Simulation summary

beta-Cs2I4O11, H_{i} defect, in equilibrium with the phases into which the crystal would decompose by r2SCAN with HSE06 band edges -> formation energy with Fermi level in mid gap 1.12 eV
Ga4As3P [P-43m], Ga vacancy, in the growth that favours it most by r2SCAN with HSE06 band edges -> formation energy with Fermi level at valence band top (charge +3) 2.31 eV, formation energy with Fermi level at valence band top (charge +2) 2.69 eV, formation energy with Fermi level at valence band top (charge +1) 2.71 eV, formation energy with Fermi level at valence band top (charge 0) 3.49 eV, formation energy with Fermi level at valence band top (charge -1) 3.64 eV, formation energy with Fermi level at valence band top (charge -2) 4.15 eV
CuMgInTe3 [Cm, no. 8], Sn_{In} defect, in the growth that favours it most by r2SCAN+rVV10 with HSE06 band edges -> formation energy with Fermi level in mid gap 0.67 eV
La5O2NS4 [C2/m], S vacancy, site 4i at 0.34 0 0.76 by r2SCAN with HSE06 band edges (remark: further charges may be stable) -> zero phonon line (hole capture at charge +1) 1.38 eV, relaxation energy (hole capture at charge +1) 0.57 eV, mean phonon energy (hole capture at charge +1) 34 meV, lower bound on the Huang Rhys factor (hole capture at charge +1) 16.7, classical barrier to nonradiative capture (hole capture at charge +1) 0.29 eV, emission peak if radiative (hole capture at charge +1) 0.81 eV
B2 ZrRu [Pm-3m, no. 221], (111) slab, a half-occupied layer of Ru termination above Zr by r2SCAN -> work function 3.61 eV
SrMg4Au [Pmma], (001) surface, ending in Sr over 2 Mg by r2SCAN -> work function 2.68 eV
barium telluride [P6_3/mmc, no. 194], K_{Ba} defect by r2SCAN+rVV10 with HSE06 band edges (remark: further charges may be stable) -> transition level above valence band (0/-1) 0.10 eV, transition level below conduction band (0/-1) 1.90 eV
Cu2CdGeTe2Se2 [Fmm2, no. 42], F_{Te} defect, in the growth that favours it most by r2SCAN+rVV10 with HSE06 band edges -> formation energy with Fermi level at valence band top (charge +1) 1.15 eV, formation energy with Fermi level at valence band top (charge -1) 1.74 eV